DFT results

Formula; Space group; System; Theory; Formation energy E_f [eV]
cubic MgZrCo4; #216; neutral Co vacancy, 24-atom simulation cell, with respect to the elemental phases; MACE-MPA-0 (machine-learned potential); 1.70